Calculations on NaNbO3 (space group R3c) with r²SCAN yield a volumetric mass density of 4.55 g/cm^3 and an E_coh of 5.95 eV per atom. Measurements on NaNbO3 (orthorhombic, Pbcm) find a density of 4.55 g/cm³. With r²SCAN+rVV10, we obtain for Rb2NiF6 (space group Fm-3m) a volumetric mass density of 4.00 g/cm^3, a formation energy ΔEcp relative to the most competing phases of -113 meV atom⁻¹ and an E_coh of 3.85 eV per atom. With r²SCAN+rVV10, we obtain for YOTeI (space group P4/nmm) a volumetric mass density of 5.60 g/cm^3, a formation energy ΔEcp relative to the most competing phases of 38 meV atom⁻¹, an E_coh of 5.03 eV per atom and a N(EF) of 0.08 per eV per atom. Calculations on PbSiF6 (space group R-3m) with r²SCAN yield a volumetric mass density of 6.01 g/cm^3, a formation energy ΔEcp relative to the most competing phases of -54 meV atom⁻¹ and an E_coh of 4.75 eV per atom. With r²SCAN, we obtain for Hf3IrAu2Al3 (space group P3m1) a volumetric mass density of 12.65 g/cm^3, a formation energy ΔEcp relative to the most competing phases of 95 meV atom⁻¹, an E_coh of 5.61 eV per atom and a N(EF) of 0.40 per eV per atom. With r²SCAN, we obtain for Li2HgBeF6 (space group C2) a volumetric mass density of 4.19 g/cm^3, a formation energy ΔEcp relative to the most competing phases of 58 meV atom⁻¹ and an E_coh of 4.03 eV per atom. With r²SCAN, we obtain for TlCdAsTe3 (space group P3m1) a volumetric mass density of 6.54 g/cm^3 and an E_coh of 2.36 eV per atom. Calculations on Na2(NO3)(OH) (space group P1) with r²SCAN+rVV10 yield a volumetric mass density of 2.08 g/cm^3 and an E_coh of 3.76 eV per atom.